{"formula": "[CuI]3 + B₂H₆ thermal ALD of Cu on an Cu(111) substrate", "case": "doses: 10 Pa for 2 s then 100 Pa for 10 s, with 5 s purges", "xc": "a mean-field microkinetic model on optB88-vdW//rev-vdW-DF2 (worse than guessing on published processes)", "remark": "this model missed its lab check; growth may be false or begin too cold, as the functionals may put it too far downhill; self-limited growth, with solid B favoured", "net GPC (Cu, 300 °C) [atoms/nm²]": 5.4}